Ca3VO4 (Pm-3m)
functional: LDA+U
magnetic moment: 0.00 μB/atom

Sr<sub>4</sub>WCr<sub>3</sub>O<sub>12</sub> (#123)
functional: PBE+U
magnetic moment: 0.10 μB/atom